the Y2PtZn (110) surface [#123] (film thickness 10.1 Å) was studied in DFT (PBEsol), where its density of states within about 0.2 eV of the Fermi energy equals 0.806 states/eV per atom.
CrB-type ZrPt was studied in PW91, where its density of states within about 0.2 eV of the Fermi energy equals 0.436 states/eV per atom.
the Heusler VCo2Sn (110) surface (film thickness 4.3 Å) was studied in r2SCAN meta-GGA (remark: doubtful), where its density of states within about 0.2 eV of the Fermi energy equals 0.546 states/eV per atom, its spin polarization near the Fermi level equals 1.71 % and its maximum site-projected spin moment equals 1.644 μ_B.
A thin film exposing the (110) face of TiN (~9 Å thick, outermost Ti replaced by Ta) was studied in revPBE, where its density of states within about 0.2 eV of the Fermi energy equals 0.449 states/eV per atom, its spin polarization near the Fermi level equals 6.25 % and its maximum site-projected spin moment equals 0.165 μ_B.
Within DFT (PBEsol), the (110) surface of δ-TiH2 [Fm-3m] (4.7 Å film) is found to have a density of states within about 0.2 eV of the Fermi energy of 0.569 states/eV per atom.
The (110) surface of InTe [Fm-3m] (20.0 Å film) was studied in RPBE, where its density of states within about 0.2 eV of the Fermi energy equals 0.522 states/eV per atom.
A (10-10) film of AgTiGe (about 12 Å thick (on the ordered crystal's own axes)) was studied in DFT (PBE), where its density of states within about 0.2 eV of the Fermi energy equals 0.807 states/eV per atom, its spin polarization near the Fermi level equals -6.89 % and its maximum site-projected spin moment equals 0.612 μ_B.
A freestanding sheet of HfNb3S8 [#164] (1 layer thick) was studied in PBE+D3(BJ), where its density of states within about 0.2 eV of the Fermi energy equals 0.415 states/eV per atom.
the MoGeSi (110) surface [#107] (film thickness 4.6 Å) was studied in WC, where its density of states within about 0.2 eV of the Fermi energy equals 0.754 states/eV per atom.
The (11-20) surface of AgCuAl2 [R3m] (7.2 Å film) was studied in r2SCAN meta-GGA, where its density of states within about 0.2 eV of the Fermi energy equals 0.298 states/eV per atom.
Within r2SCAN+D3(BJ), ordered In0.5Al0.5P0.5Sb0.5 [#156] is found to have a density of states within about 0.2 eV of the Fermi energy of 0.035 states/eV per atom.
The (001) surface of PdSn [Pnma] (12.6 Å film) was studied in rev-vdW-DF2, where its density of states within about 0.2 eV of the Fermi energy equals 0.491 states/eV per atom.
The (111) surface of TiGa3 [Pm-3m] (4.5 Å film) was studied in WC, where its density of states within about 0.2 eV of the Fermi energy equals 0.864 states/eV per atom.
Within DFT (PBEsol), the Ag (0001) surface [#166] (film thickness 7.1 Å) is found to have a density of states within about 0.2 eV of the Fermi energy of 0.299 states/eV per atom.
Within DFT (PBEsol), the PtNi2Al3 (010) surface [#65] (film thickness 6.2 Å) is found to have a density of states within about 0.2 eV of the Fermi energy of 0.428 states/eV per atom.
the LaRhGe3 (100) surface [#107] (film thickness 8.9 Å) was studied in optB88-vdW, where its density of states within about 0.2 eV of the Fermi energy equals 0.509 states/eV per atom.